Calculated properties

We ran PBEsol on Zr substituting for Ti (next to 3 S and 3 Se) in Ti3SeS2 (Cm) (1 in 18) and found that its mean density of states in a window of roughly ±0.4 eV centred on E$_{F}$ is 0.328 states/eV per atom.